| compound | symmetry | theory | remark | result |
|---|---|---|---|---|
| InAl2P2As | I-4m2 | r2SCAN | - | crystal density 3.695 g cm⁻³; average nearest-neighbor distance 2.425 Å; cell length a 4.013 Å; lattice parameter c 17.06 Å; average nearest-neighbor distance at the 4-coordinate In site 2.537 Å |
| Sr2ZnO2Cl2 | C2/m | r2SCAN | - | crystal density 4.006 g cm⁻³; average nearest-neighbor distance 2.328 Å; cell length a 11.37 Å; lattice parameter b 3.923 Å; lattice parameter c 7.486 Å; conventional unit cell angle β 121.5 degrees |
| Ba2CrNbS5O | I4mm | r2SCAN | not the ground state | crystal density 4.699 g cm⁻³; average nearest-neighbor distance 2.440 Å; cell length a 6.910 Å; lattice parameter c 8.819 Å; O–neighbour distance averaged over the 2 closest atoms 2.022 Å; S–neighbour distance averaged over the 2 closest atoms 2.439 Å |
| TaTi3C2 | Pm | r2SCAN | - | crystal density 7.229 g cm⁻³; average nearest-neighbor distance 2.109 Å; cell length a 5.149 Å; lattice parameter b 3.094 Å; lattice parameter c 5.351 Å; conventional unit cell angle β 110.1 degrees |